First-principles data

r²SCAN+rVV10 gives K2TlPbCl6 (#14) an electric field gradient (EFG) V_zz at potassium nuclei of -0.94 ×10²¹ V/m², a K quadrupolar asymmetry parameter η_Q of 0.76, a magnitude of C_Q(K) of 1.37 MHz, a highest zero-field quadrupole resonance frequency of the K nuclei of 0.746 MHz, an electric field gradient (EFG) V_zz at thallium nuclei of 2.40 ×10²¹ V/m² and a Tl quadrupolar asymmetry parameter η_Q of 0.61.
DFT-r2SCAN predicts that Ba4BiScTi4O15 (#65) has an effective mass of electrons of 1.40 m_e.
DFT-HSE06 gives RbPuGe2Br8 (#2) a calculated smallest direct gap of 2.97 eV.
DFT-HSE06 predicts that Ti8O15 (#1) has a calculated band gap E_g of 1.16 eV.
DFT-HSE06 gives KTl2NpBr6 (#14) a calculated band gap E_g of 3.70 eV.
r²SCAN+U predicts that MgMnWO6 (#102) has an electric field gradient (EFG) V_zz at magnesium nuclei of 0.39 ×10²¹ V/m², a Mg quadrupolar asymmetry parameter η_Q of 0.87, a magnitude of C_Q(Mg) of 1.89 MHz, a highest zero-field quadrupole resonance frequency of the Mg nuclei of 0.512 MHz, an electric field gradient (EFG) V_zz at manganese nuclei of 1.22 ×10²¹ V/m² and a Mn quadrupolar asymmetry parameter η_Q of 0.40.
DFT-r2SCAN gives Nb2Cr4Zn3C3 (#15) a C 2p orbital occupancy per atom of 3.3 and a mean energy of the filled carbon 2p states measured from the Fermi level of -4.84 eV.
DFT-r2SCAN gives Ba3LaZn4 (P4/mmm) a calculated band gap E_g of 0.00 eV.
r²SCAN + spin-orbit coupling predicts that Pb2HgO2Br2 (#12) has a VB spin splitting of 0.00 meV, a spin-splitting parameter α of the valence band of 0.00 eV Å, a conduction-band spin splitting Δ_c of 0.00 meV and a linear spin-splitting coefficient of the conduction band of 0.00 eV Å.
DFT-r2SCAN gives AgPF6 (#225) an elastic modulus c11 of 60.1 GPa, an elastic modulus c12 of 16.5 GPa and an elastic modulus c44 of 0.6 GPa.
DFT-r2SCAN predicts that Hf3Zr4Ti (Pmm2) has a calculated band gap with SOC of 0.00 eV.
r²SCAN+U predicts that AgCu2SiF8 (#2) has an avg. Bader charge (Ag) of 0.80 e, an avg. Bader charge (Cu) of 1.14 e, an avg. Bader charge (Si) of 3.42 e and an avg. Bader charge (F) of -0.81 e.
r²SCAN+rVV10 gives Pr5CuBi3 (P63/mcm) (remark: 4f levels left out) a calculated band gap E_g of 0.00 eV.
DFT-r2SCAN predicts that Ta6NbPd (#65) has a real dielectric function ε_1(633 nm) of -13 and an Im(ε) at 633 nm of 24.
r²SCAN+rVV10 gives Rb2USe2Br2 (#139) an electric field gradient (EFG) V_zz at rubidium nuclei of -1.87 ×10²¹ V/m², a Rb quadrupolar asymmetry parameter η_Q of 0.04, a magnitude of C_Q(Rb) of 6.02 MHz, a highest zero-field quadrupole resonance frequency of the Rb nuclei of 3.01 MHz, an electric field gradient (EFG) V_zz at selenium nuclei of 1.57 ×10²¹ V/m² and a Se quadrupolar asymmetry parameter η_Q of 0.81.
r²SCAN+rVV10 gives MgCuSn2As4 (I-4) an avg. Bader charge (Mg) of 1.57 e, an avg. Bader charge (Cu) of 0.25 e, an avg. Bader charge (Sn) of 0.78 e and an avg. Bader charge (As) of -0.84 e.